Computed values

When gaseous CoO (N2 bath gas at 100 Pa, reactant at 10 Pa) is calculated with unimolecular rate theory on ωB97M-V//PBE0-D3(BJ) (remark: this method missed its lab check on main-group rates; unsure, as CCSD(T) disagrees), the upper bound on the total one-step unimolecular decomposition rate constant, as log10(k/s⁻¹), at 100 °C is -40.8, the upper bound on the total one-step unimolecular decomposition rate constant, as log10(k/s⁻¹), at 200 °C is -30.8, the upper bound on the total one-step unimolecular decomposition rate constant, as log10(k/s⁻¹), at 300 °C is -24.2 and the upper bound on the total one-step unimolecular decomposition rate constant, as log10(k/s⁻¹), at 400 °C is -19.6. When gaseous CF2CCHC(CF2)OH (N2 bath gas at 100 Pa, reactant at 10 Pa) is calculated with unimolecular rate theory on PBE0-D3(BJ) (remark: the same calculation in ωB97M-V missed its lab check on main-group rates; faster routes may be missing), the upper bound on the total one-step unimolecular decomposition rate constant, as log10(k/s⁻¹), at 100 °C is -29.1, the upper bound on the total one-step unimolecular decomposition rate constant, as log10(k/s⁻¹), at 200 °C is -19.4, the upper bound on the total one-step unimolecular decomposition rate constant, as log10(k/s⁻¹), at 300 °C is -13.1, the upper bound on the total one-step unimolecular decomposition rate constant, as log10(k/s⁻¹), at 400 °C is -8.6 and the lower-limit temperature for total one-step unimolecular decomposition at 0.01 s⁻¹ is 630 °C. When gaseous Ni(iPr-dad)2 (10 Pa in 100 Pa of N2, iPr-dad: 1,4-diisopropyl-1,4-diazabutadiene) is calculated with unimolecular rate theory on r2SCAN-D4//PBE0-D3(BJ) (remark: the same calculation in ωB97M-V missed its lab check on main-group rates; the fastest channel needs a change of spin, so may be far slower; a ground state's spin is unsure), the upper bound on the total one-step unimolecular decomposition rate constant, as log10(k/s⁻¹), at 100 °C is -9.1, the upper bound on the total one-step unimolecular decomposition rate constant, as log10(k/s⁻¹), at 200 °C is -3.1, the upper bound on the total one-step unimolecular decomposition rate constant, as log10(k/s⁻¹), at 300 °C is 0.8, the upper bound on the total one-step unimolecular decomposition rate constant, as log10(k/s⁻¹), at 400 °C is 3.5 and the lower-limit temperature for total one-step unimolecular decomposition at 0.01 s⁻¹ is 225 °C. We ran unimolecular rate theory on r2SCAN-D4//PBE0-D3(BJ) on gaseous RhCl(PF3)2 (N2 bath gas at 100 Pa, reactant at 10 Pa) (remark: the same calculation in ωB97M-V missed its lab check on main-group rates; faster routes may be missing; the program warned about an electronic state) and found that its upper bound on the total one-step unimolecular decomposition rate constant, as log10(k/s⁻¹), at 100 °C is -12.6, its upper bound on the total one-step unimolecular decomposition rate constant, as log10(k/s⁻¹), at 200 °C is -5.8, its upper bound on the total one-step unimolecular decomposition rate constant, as log10(k/s⁻¹), at 300 °C is -1.4, its upper bound on the total one-step unimolecular decomposition rate constant, as log10(k/s⁻¹), at 400 °C is 1.7 and its lower-limit temperature for total one-step unimolecular decomposition at 0.01 s⁻¹ is 285 °C.